We ran PBE+D3 on an ultrathin sheet of trigonal In2SeS (P-3m1) (3-layer-thick film) and found that its theoretical smallest direct gap is 1.003 eV.
When an ultrathin sheet of monoclinic As2Te3 (C2/m) (2-layer-thick film) is calculated with HSE06@PBE, the theoretical smallest direct gap is 0.973 eV. Measurements on bulk As2Te3 (monoclinic, C2/m) find a band gap of 1.0 eV (0 K).